| formula | symmetry | system | functional | remark | surface energy [J/m2] |
|---|---|---|---|---|---|
| (10-13) 1T-molybdenum disulfide surface | - | - | r²SCAN+rVV10 | perhaps lowered by a distortion | 0.29 |
| (101) ScGeO surface | #129 | - | GGA-PBEsol | - | 0.91 |
| (102) ordered MgSe0.5S0.5 surface | #122 | - | r²SCAN | - | 0.60 |
| (21-31) Zn3BeB6O13 surface | #160 | - | GGA-PBEsol | - | 1.20 |
| (101) Mn8InSn3S16 surface | #47 | - | r²SCAN | - | 0.39 |
| (010) potassium metavanadate surface | #28 | - | r²SCAN | - | 0.23 |
| (110) SrLa4Pb2GeBi surface | #12 | - | r²SCAN | perhaps lowered by a distortion | 0.76 |
| (100) Y11Fe12C18 surface | #217 | - | r²SCAN | - | 1.55 |
| (010) LuGa2Al surface | #63 | - | r²SCAN | - | 1.07 |
| LiMg4Cd2Ga | I4/mcm | (112) surface | r²SCAN | - | 0.69 |
| (111) MnAl3N4 surface | #215 | - | r²SCAN | - | 2.00 |
| (10-1) La3Cu3BiSb3 surface | #5 | - | r²SCAN | may be polar | 1.02 |
| (110) Ge3O3N2 surface | #36 | - | r²SCAN | - | 1.05 |
| (010) BaAg8 surface | #44 | - | GGA-PBEsol | - | 0.75 |
| ZrO(O2) | #11 | (001) surface plane | r²SCAN | - | 0.06 |
| (112) α-tellurium dioxide surface | #92 | - | r²SCAN | - | 0.53 |
| (116) chalcopyrite BeGeAs2 surface | - | - | r²SCAN | - | 1.00 |
| (001) trifluorosulfonium tetrafluoroborate surface | #62 | - | r²SCAN | - | 0.07 |
| (10-10) Tb2Fe3Al surface | #194 | - | r²SCAN | - | 1.32 |
| Ba2NiTeO6 | Fm-3m | (110) surface | r²SCAN+U | - | 1.15 |
| (100) Zr8Ta3SbO26 surface | #30 | - | r²SCAN | - | 2.50 |
| (120) ordered NaIn0.5Al0.5Sn2 surface | #4 | - | r²SCAN | may be polar | 0.55 |
| (110) Zn2AuInTe4 surface | #121 | - | r²SCAN+rVV10 | - | 0.38 |
| (10-11) Nb3C2N surface | #194 | - | r²SCAN | - | 2.11 |